Crystal & Symmetry & Case & Theory & Calculated lowest direct bandgap [eV] \\
\hline
Pb3F5Br & Cmc2_1 & at 4.5 gigapascals & WC & 3.626 \\